First-principles data

[r2SCAN meta-GGA] Mo at the Σ9 symmetric tilt grain boundary with [1-10] tilt axis and (114) habit plane in fcc Ir, substituting on the most open Ir site, one solute atom per 1.25 nm² (remark: this method missed its lab check): E_seg relative to a substitutional site in bulk Ir (negative if bound) = -0.12 eV